Relaxed structures from a DFT study of interstitial H at the Te core of the 30° Shockley partial in CdTe (F-43m)

They can include metastable forms and reference structures, such as a clean host or a free molecule. Learned potentials proposed many of the starting structures, and made any amorphous part.

The defect in the dipole's cell (Cd288HTe288, charge -1), relaxed in r2SCAN:
577
Lattice="24.8616 -22.7179 1.0841 23.4425 22.7179 -1.3517 0 0 18.5481" pbc="T T T"
Cd 33.173 11.866 -0.661
Cd 17.094 11.762 -0.555
Te 17.13 14.618 -0.552
Te 27.882 7.086 -0.455
Cd 22.489 8 -0.451
Cd 30.538 8.058 -0.527
Te 22.479 10.843 -0.489
Te 30.514 10.887 -0.548
Cd 25.154 11.8 -0.488
Te 25.176 14.639 -0.461
Cd 19.82 15.554 -0.472
Cd 27.849 15.611 -0.502
Cd 27.955 4.253 -0.36
Te 19.887 18.403 -0.389
Te 27.903 18.447 -0.414
Cd 22.578 19.369 -0.369
Te 30.878 -0.507 -0.131
Cd 25.519 0.466 -0.137
Cd 33.494 0.514 -0.124
Cd 17.458 0.437 -0.04
Te 20.36 -4.26 0.144
Cd 23.023 -3.317 0.07
Cd 31.106 -3.347 0.107
Te 36.625 -4.21 0.206
Cd 36.605 -7.091 0.321
Te 17.768 -8.042 0.367
Cd 15.051 -3.28 0.397
Cd 12.412 -7.113 0.62
Cd 39.335 -3.387 0.607
Te 9.73 -8.032 0.74
Te 12.412 -4.3 0.728
Cd 7.135 -3.288 0.859
Te 39.595 -0.508 0.906
Te 47.595 -0.503 0.855
Cd 44.944 0.462 0.915
Te 7.252 -0.449 0.999
Cd 12.718 0.466 1.039
Cd 4.602 0.503 1.094
Te 4.861 3.335 1.319
Cd 7.567 4.272 1.334
Cd 39.951 4.375 1.323
Te 7.645 7.116 1.432
Te 39.925 7.18 1.412
Te 13.016 3.279 1.481
Cd 10.35 8.016 1.536
Cd 37.236 0.758 1.568
Te 37.25 3.516 1.637
Cd 34.533 8.128 1.629
Te 34.528 10.942 1.649
Cd 13.072 11.794 1.636
Cd 15.748 4.127 1.738
Te 15.742 6.998 1.723
Te 31.895 7.117 1.788
Cd 18.423 7.958 1.814
Te 18.438 10.813 1.77
Te 26.501 10.861 1.83
Cd 21.119 11.764 1.827
Cd 29.169 11.83 1.775
Te 21.156 14.613 1.847
Te 29.181 14.663 1.81
Te 21.258 3.288 1.929
Cd 31.936 4.293 1.869
Te 23.853 7.071 1.874
Cd 26.522 8.025 1.861
Cd 23.836 15.574 1.861
Te 23.9 18.417 1.944
Cd 26.579 19.397 1.913
Te 29.307 3.293 1.965
Cd 23.929 4.233 1.967
Te 26.875 -0.493 2.188
Te 34.873 -0.503 2.206
Cd 21.519 0.465 2.179
Cd 29.526 0.466 2.173
Te 18.873 -0.513 2.251
Cd 24.395 -18.448 2.441
Te 24.386 -4.262 2.389
Te 32.495 -4.263 2.44
Cd 27.057 -3.326 2.374
Te 21.714 -19.426 2.515
Te 24.47 -15.612 2.53
Cd 27.154 -14.657 2.496
Te 27.176 -11.816 2.524
Cd 29.862 -10.881 2.534
Te 29.851 -8.035 2.493
Cd 24.46 -7.097 2.489
Cd 32.54 -7.122 2.546
Cd 35.191 -3.372 2.491
Cd 19.031 -3.341 2.478
Cd 19.173 -14.629 2.626
Te 35.24 -11.844 2.611
Cd 21.825 -10.865 2.574
Te 21.787 -8.036 2.555
Te 19.148 -11.809 2.675
Te 37.95 -8.055 2.654
Cd 16.424 -7.127 2.696
Te 16.381 -4.305 2.684
Cd 40.649 -7.158 2.849
Cd 13.77 -10.864 2.857
Te 13.751 -8.047 2.928
Te 40.705 -4.294 2.924
Cd 43.415 -3.373 3.016
Cd 8.408 -7.079 3.07
Cd 11.128 -3.314 3.064
Te 8.444 -4.253 3.166
Te 43.597 -0.522 3.223
Cd 40.981 0.508 3.231
H 14.731 -0.656 3.276
Te 11.255 -0.478 3.272
Cd 8.608 0.508 3.309
Te 3.272 -0.479 3.398
Cd 0.619 0.478 3.45
Te 41.183 3.315 3.626
Te 8.92 3.328 3.652
Cd 38.584 8.111 3.744
Cd 11.654 4.207 3.801
Te 11.689 7.06 3.864
Te 35.897 7.215 3.939
Cd 35.855 4.416 3.968
Cd 14.394 7.953 4.034
Te 14.408 10.82 3.966
Cd 33.171 11.859 3.977
Te 17.181 3.24 4.118
Te 19.803 7.049 4.145
Cd 30.537 8.056 4.108
Te 22.474 10.836 4.148
Te 30.512 10.883 4.088
Cd 17.092 11.758 4.084
Cd 25.149 11.795 4.149
Te 17.128 14.615 4.086
Cd 27.846 15.605 4.136
Te 33.284 3.32 4.195
Cd 19.862 4.206 4.228
Te 27.881 7.084 4.18
Cd 22.483 7.993 4.187
Te 25.173 14.634 4.176
Cd 19.818 15.551 4.166
Te 19.886 18.401 4.249
Te 27.898 18.441 4.221
Te 25.3 3.293 4.295
Cd 27.956 4.252 4.275
Cd 22.576 19.367 4.269
Te 22.877 -0.489 4.504
Te 30.876 -0.506 4.506
Cd 25.53 0.467 4.495
Cd 33.493 0.513 4.513
Cd 17.668 0.479 4.598
Cd 28.398 -18.44 4.73
Te 28.422 -4.263 4.703
Cd 23.043 -3.318 4.706
Cd 31.103 -3.345 4.743
Te 25.708 -19.407 4.755
Cd 20.424 -18.443 4.842
Te 28.485 -15.599 4.813
Cd 31.179 -14.662 4.841
Cd 25.832 -10.875 4.842
Te 25.808 -8.037 4.811
Cd 28.487 -7.106 4.805
Te 20.386 -4.278 4.791
Te 36.624 -4.214 4.843
Te 20.469 -15.613 4.937
Cd 23.148 -14.655 4.853
Te 23.152 -11.82 4.891
Te 31.21 -11.815 4.856
Cd 33.909 -10.904 4.934
Te 33.915 -8.041 4.873
Cd 20.443 -7.107 4.881
Te 15.029 -0.664 4.922
Cd 17.805 -10.885 5.004
Te 17.779 -8.066 5.005
Cd 36.603 -7.095 4.957
Cd 15.085 -3.539 5.086
Te 15.119 -11.792 5.165
Cd 39.334 -3.389 5.244
Cd 12.404 -7.124 5.267
Te 9.724 -8.04 5.381
Te 12.388 -4.308 5.381
Cd 7.13 -3.296 5.502
Te 39.594 -0.51 5.542
Te 47.59 -0.505 5.494
Te 7.256 -0.462 5.609
Cd 44.94 0.461 5.553
Cd 12.405 0.416 5.746
Cd 4.612 0.504 5.717
Te 4.875 3.332 5.957
Cd 7.591 4.255 5.991
Cd 39.951 4.374 5.961
Te 13.028 3.208 6.104
Te 7.655 7.103 6.072
Te 39.925 7.178 6.05
Cd 37.236 0.757 6.204
Cd 10.372 7.971 6.213
Te 37.25 3.515 6.275
Cd 34.532 8.126 6.267
Te 34.526 10.939 6.287
Cd 13.066 11.79 6.272
Cd 15.764 4.082 6.43
Te 15.736 6.963 6.361
Te 31.894 7.117 6.425
Te 18.435 10.803 6.406
Cd 29.169 11.827 6.413
Te 29.177 14.658 6.448
Cd 31.936 4.293 6.507
Te 23.857 7.074 6.509
Cd 18.41 7.946 6.457
Cd 26.526 8.025 6.498
Te 26.501 10.861 6.466
Cd 21.115 11.759 6.465
Te 21.155 14.609 6.483
Cd 23.834 15.573 6.498
Cd 26.581 19.397 6.55
Te 21.265 3.291 6.563
Te 29.307 3.294 6.602
Cd 23.933 4.238 6.601
Te 23.901 18.416 6.581
Te 26.875 -0.491 6.827
Te 34.872 -0.504 6.843
Cd 21.565 0.472 6.824
Cd 29.526 0.467 6.811
Te 18.928 -0.497 6.932
Te 24.389 -4.26 7.033
Cd 27.059 -3.324 7.014
Cd 24.392 -18.448 7.078
Cd 27.149 -14.656 7.132
Te 29.849 -8.033 7.129
Cd 24.46 -7.095 7.128
Te 32.494 -4.261 7.075
Cd 35.19 -3.372 7.127
Cd 19.039 -3.328 7.101
Te 21.712 -19.427 7.152
Te 24.467 -15.612 7.166
Te 27.172 -11.815 7.16
Cd 21.823 -10.866 7.216
Cd 29.858 -10.879 7.168
Te 21.787 -8.037 7.201
Cd 32.538 -7.119 7.178
Cd 19.173 -14.631 7.266
Te 35.245 -11.879 7.257
Te 19.148 -11.812 7.319
Te 37.948 -8.059 7.29
Cd 16.447 -7.177 7.35
Te 16.432 -4.369 7.389
Cd 13.767 -10.862 7.497
Cd 40.646 -7.161 7.485
Te 13.755 -8.048 7.571
Te 40.703 -4.297 7.561
Cd 8.402 -7.084 7.714
Cd 43.414 -3.374 7.653
Cd 11.087 -3.218 7.699
Te 8.434 -4.264 7.804
Te 43.595 -0.523 7.861
Cd 8.64 0.435 7.927
Cd 40.979 0.507 7.868
Te 3.279 -0.478 8.025
Te 11.249 -0.468 8.092
Cd 0.624 0.476 8.083
Te 8.927 3.284 8.297
Te 41.182 3.314 8.264
Cd 38.584 8.112 8.382
Cd 11.693 4.044 8.473
Te 11.708 6.949 8.518
Cd 35.855 4.417 8.606
Te 35.897 7.216 8.577
Te 14.403 10.809 8.598
Cd 33.176 11.868 8.615
Cd 14.379 7.942 8.661
Cd 30.541 8.06 8.746
Te 30.517 10.888 8.726
Cd 17.088 11.753 8.717
Te 17.126 14.611 8.721
Te 17.202 3.216 8.775
Te 33.284 3.321 8.833
Te 19.811 7.048 8.778
Te 27.884 7.088 8.818
Cd 22.487 7.996 8.823
Te 22.478 10.839 8.785
Cd 25.152 11.797 8.786
Te 25.174 14.637 8.813
Cd 19.816 15.55 8.801
Cd 27.847 15.609 8.773
Te 14.901 -0.6 8.94
Te 25.302 3.297 8.932
Cd 19.86 4.201 8.865
Cd 27.958 4.256 8.913
Te 19.885 18.401 8.885
Te 27.9 18.443 8.859
Cd 22.576 19.367 8.905
Te 30.877 -0.504 9.144
Cd 25.54 0.471 9.141
Te 22.89 -0.486 9.158
Cd 17.469 0.374 9.246
Cd 33.494 0.514 9.15
Te 28.424 -4.262 9.342
Te 25.708 -19.408 9.389
Cd 28.398 -18.442 9.36
Te 28.481 -15.6 9.446
Te 25.808 -8.036 9.449
Cd 28.488 -7.104 9.442
Te 20.381 -4.262 9.436
Cd 23.04 -3.317 9.35
Cd 31.105 -3.344 9.38
Cd 20.423 -18.445 9.479
Cd 23.148 -14.655 9.491
Cd 31.174 -14.66 9.465
Te 23.153 -11.821 9.53
Te 31.208 -11.812 9.487
Cd 25.832 -10.874 9.479
Te 33.914 -8.035 9.505
Cd 20.443 -7.089 9.523
Te 36.624 -4.213 9.479
Te 20.47 -15.615 9.576
Cd 33.906 -10.895 9.557
Cd 36.603 -7.094 9.594
Cd 17.809 -10.893 9.655
Te 17.789 -8.075 9.671
Cd 15.056 -3.272 9.684
Te 15.12 -11.791 9.803
Cd 12.415 -7.078 9.903
Cd 39.334 -3.389 9.881
Te 9.739 -8.031 10.018
Te 12.401 -4.275 9.993
Cd 7.133 -3.287 10.136
Te 47.593 -0.504 10.127
Te 39.595 -0.51 10.181
Cd 44.942 0.46 10.188
Te 7.239 -0.452 10.251
Cd 4.599 0.505 10.354
Te 4.87 3.335 10.591
Cd 7.583 4.268 10.594
Cd 39.951 4.373 10.598
Te 7.65 7.114 10.697
Te 39.926 7.178 10.687
Cd 37.237 0.757 10.843
Te 13.118 3.181 10.835
Cd 10.366 7.99 10.794
Te 37.25 3.515 10.912
Cd 34.534 8.132 10.905
Te 34.53 10.945 10.925
Cd 13.07 11.79 10.904
Cd 15.781 4.171 11.039
Te 15.762 7.03 10.996
Te 18.446 10.827 11.043
Cd 29.173 11.833 11.049
Cd 31.938 4.296 11.144
Te 23.859 7.077 11.147
Te 31.897 7.12 11.062
Cd 18.443 7.974 11.088
Cd 26.528 8.029 11.135
Te 26.505 10.865 11.103
Cd 21.126 11.773 11.1
Te 21.159 14.62 11.12
Te 29.184 14.665 11.084
Cd 23.839 15.579 11.134
Cd 13.547 0.316 11.183
Te 21.268 3.297 11.202
Te 29.309 3.296 11.239
Cd 23.936 4.239 11.239
Te 23.902 18.421 11.218
Cd 26.582 19.4 11.185
Te 18.89 -0.491 11.549
Te 26.88 -0.489 11.472
Te 34.873 -0.503 11.48
Cd 21.528 0.475 11.453
Cd 29.53 0.47 11.451
Cd 24.392 -18.448 11.713
Te 24.392 -4.26 11.674
Te 32.495 -4.26 11.712
Cd 19.022 -3.315 11.749
Cd 27.061 -3.323 11.653
Te 21.712 -19.428 11.789
Te 24.468 -15.612 11.803
Cd 27.15 -14.655 11.766
Te 27.173 -11.815 11.796
Cd 29.858 -10.878 11.802
Te 21.791 -8.034 11.838
Te 29.85 -8.032 11.765
Cd 24.463 -7.094 11.768
Cd 32.538 -7.117 11.813
Cd 35.191 -3.371 11.763
Cd 19.176 -14.635 11.907
Te 35.245 -11.865 11.877
Cd 21.826 -10.862 11.854
Te 37.95 -8.059 11.926
Te 19.154 -11.817 11.965
Cd 16.427 -7.11 11.974
Te 16.387 -4.297 11.959
Cd 13.77 -10.852 12.132
Cd 40.648 -7.16 12.121
Te 13.754 -8.037 12.203
Te 40.705 -4.296 12.197
Cd 8.409 -7.075 12.342
Cd 43.416 -3.373 12.289
Cd 11.118 -3.267 12.334
Te 8.444 -4.252 12.438
Te 43.598 -0.523 12.499
Cd 40.983 0.507 12.505
Cd 8.579 0.55 12.542
Te 11.193 -0.459 12.609
Te 3.271 -0.475 12.666
Cd 0.617 0.478 12.722
Te 41.183 3.314 12.901
Te 8.941 3.356 12.919
Cd 38.586 8.116 13.018
Cd 11.705 4.191 13.073
Te 11.699 7.053 13.134
Cd 35.855 4.419 13.243
Te 35.899 7.218 13.214
Te 14.41 10.831 13.238
Cd 14.396 7.965 13.304
Cd 33.178 11.875 13.251
Te 17.215 3.278 13.4
Te 19.819 7.068 13.42
Cd 30.541 8.063 13.383
Te 22.483 10.849 13.422
Te 30.52 10.892 13.363
Cd 17.096 11.764 13.357
Cd 25.158 11.804 13.423
Te 17.13 14.621 13.36
Te 25.179 14.643 13.449
Cd 19.82 15.555 13.44
Cd 27.852 15.616 13.408
Te 33.284 3.322 13.47
Cd 19.886 4.226 13.508
Te 27.885 7.089 13.455
Cd 22.497 8.007 13.462
Te 19.888 18.405 13.523
Te 27.905 18.451 13.495
Cd 22.579 19.369 13.544
Te 25.303 3.297 13.569
Cd 27.958 4.257 13.55
Te 14.928 -0.517 13.688
Te 22.873 -0.483 13.786
Te 30.878 -0.504 13.784
Cd 25.526 0.47 13.776
Cd 33.495 0.515 13.789
Cd 17.538 0.476 13.866
Te 25.706 -19.407 14.025
Cd 28.394 -18.438 13.992
Te 28.425 -4.262 13.981
Cd 23.032 -3.312 13.984
Cd 31.105 -3.343 14.018
Cd 20.425 -18.445 14.118
Te 28.483 -15.597 14.081
Cd 23.15 -14.655 14.128
Cd 31.175 -14.656 14.097
Te 31.209 -11.809 14.122
Cd 25.834 -10.875 14.117
Te 25.811 -8.036 14.088
Te 33.915 -8.033 14.139
Cd 28.49 -7.105 14.08
Te 20.374 -4.262 14.07
Te 36.625 -4.212 14.115
Te 20.472 -15.616 14.217
Te 23.156 -11.82 14.168
Cd 33.907 -10.894 14.185
Cd 20.439 -7.089 14.157
Cd 36.605 -7.093 14.228
Cd 17.804 -10.87 14.284
Te 17.777 -8.051 14.285
Cd 15.043 -3.276 14.272
Te 15.121 -11.787 14.437
Cd 12.419 -7.083 14.536
Cd 39.335 -3.388 14.517
Te 12.404 -4.269 14.644
Te 9.74 -8.023 14.653
Cd 7.137 -3.277 14.762
Te 39.596 -0.509 14.817
Te 47.595 -0.503 14.77
Cd 44.944 0.459 14.828
Te 7.253 -0.438 14.872
Cd 12.608 0.381 15.045
Cd 4.603 0.505 14.987
Te 4.865 3.337 15.223
Cd 7.571 4.28 15.227
Cd 39.953 4.376 15.234
Te 7.646 7.124 15.336
Te 39.927 7.181 15.323
Te 13.025 3.223 15.416
Cd 10.353 8.019 15.438
Cd 37.238 0.759 15.479
Te 37.251 3.517 15.549
Cd 34.533 8.132 15.541
Cd 13.071 11.801 15.544
Te 15.74 6.987 15.635
Te 34.53 10.946 15.56
Cd 15.747 4.106 15.674
Te 31.896 7.12 15.699
Cd 18.417 7.956 15.726
Te 18.439 10.814 15.681
Te 26.505 10.865 15.741
Cd 21.119 11.766 15.738
Cd 29.173 11.833 15.685
Te 29.181 14.665 15.72
Te 21.272 3.295 15.843
Cd 31.936 4.295 15.781
Te 23.861 7.077 15.786
Cd 26.53 8.029 15.772
Te 21.159 14.615 15.758
Cd 23.838 15.577 15.771
Cd 26.585 19.401 15.823
Te 29.307 3.295 15.877
Cd 23.939 4.239 15.878
Te 23.905 18.42 15.856
Te 26.872 -0.491 16.105
Te 34.875 -0.503 16.117
Cd 21.515 0.467 16.086
Cd 29.524 0.468 16.087
Te 18.871 -0.478 16.187
Te 24.385 -4.259 16.308
Te 32.497 -4.26 16.349
Cd 27.056 -3.324 16.289
Te 21.714 -19.428 16.427
Cd 24.393 -18.448 16.351
Te 24.47 -15.612 16.44
Cd 27.153 -14.656 16.404
Te 27.177 -11.816 16.434
Cd 29.862 -10.88 16.44
Te 29.853 -8.033 16.403
Cd 24.46 -7.093 16.404
Cd 32.541 -7.118 16.449
Cd 35.193 -3.371 16.401
Cd 19 -3.306 16.368
Cd 19.174 -14.625 16.541
Te 35.241 -11.841 16.517
Cd 21.825 -10.862 16.489
Te 21.787 -8.033 16.473
Te 19.149 -11.805 16.595
Te 37.95 -8.05 16.564
Cd 16.429 -7.09 16.595
Te 16.365 -4.281 16.58
Cd 13.77 -10.854 16.765
Te 13.76 -8.038 16.835
Cd 40.649 -7.156 16.759
Te 40.705 -4.292 16.835
Cd 43.416 -3.372 16.927
Cd 8.405 -7.074 16.978
Cd 11.112 -3.283 16.988
Te 8.435 -4.249 17.073
Te 43.597 -0.521 17.136
Cd 40.981 0.509 17.142
Cd 8.539 0.527 17.208
Te 3.287 -0.474 17.307
Te 11.153 -0.469 17.282
Cd 0.63 0.477 17.361
Te 41.183 3.315 17.537
Te 8.903 3.342 17.557
Cd 11.644 4.206 17.687
Cd 38.586 8.116 17.654
Te 11.687 7.063 17.768
Te 35.898 7.218 17.849
Cd 35.855 4.419 17.879
Cd 14.391 7.962 17.935
Te 14.408 10.827 17.874
Te 17.2 3.25 18.03
Te 33.284 3.322 18.106
Cd 19.869 4.214 18.137
Te 19.81 7.057 18.053
Te 25.3 3.294 18.209
Te 14.915 -0.605 18.265
Te 22.864 -0.486 18.42
Cd 28.397 -18.439 18.631
Te 28.425 -4.265 18.615
Te 25.708 -19.407 18.663
Te 28.483 -15.598 18.721
Cd 31.174 -14.657 18.742
Te 25.811 -8.038 18.722
Cd 28.491 -7.107 18.716
Cd 20.425 -18.444 18.753
Te 20.472 -15.614 18.849
Cd 23.151 -14.656 18.765
Te 23.157 -11.821 18.802
Te 31.21 -11.809 18.764
Cd 25.836 -10.876 18.754
Cd 33.904 -10.886 18.831
Te 33.914 -8.027 18.78
Cd 20.435 -7.088 18.79
Cd 17.801 -10.863 18.917
Te 15.12 -11.786 19.073
